Computed values

Crystal  Space group  Case  Method  Remark  Result  lab value
γ-molybdenum monocarbide  -  -  r2SCAN meta-GGA  -  lattice constant a 2.911 angstrom; lattice parameter c 2.817 angstrom  a = 2.9, c = 2.81 Å (simple hexagonal)
TlSn₂Br₅  Fmmm  indium dopant on a tin site (In_Sn), 1 in 8  AM05  -  total magnetization of the cell 1.002 μB; largest atomic spin magnetic moment 0.334 μB  -
In4Al3Sb7  Imm2  neutral In vacancy (site 1 of 2), 28-atom cell, from the pure elements  HSE06 hybrid DFT  doubtful: it includes the strain energy of another functional's geometry  E_f 3.46 eV  -
Mg₄IrPtAl₂  P-6m2  -  SG4  -  density of electronic states g(E) within roughly 0.2 eV on either side of the Fermi level 0.431 states/eV per atom  -
CdHgZn₃Se₅(100)  Imm2  8.2 Å film  DFT-LDA  doubtful: it includes the strain energy of another functional's geometry  surface energy 0.43 J/m2  -
ScNi₂Cu₄  I4/mmm  lutetium dopant on a scandium site (Lu_Sc), 1 in 4  HSE06 hybrid DFT  doubtful: it includes the strain energy of another functional's geometry  substitutional energy -0.13 eV  -
BaGa2Ge2  Cmcm  neutral Ga vacancy, 30-atom cell  r2SCAN meta-GGA  -  density of electronic states g(E) within roughly 0.4 eV on either side of the Fermi level 0.241 states/eV per atom  -
Ir₆NiGa₅(001)  Immm  12.7 Å film  PBEsol+DMFT  -  max. long-lived d moment (PM state) 0.332 μB; largest instantaneous d-electron local moment 1.077 μB; quasiparticle mass enhancement 1/Z 1.258  -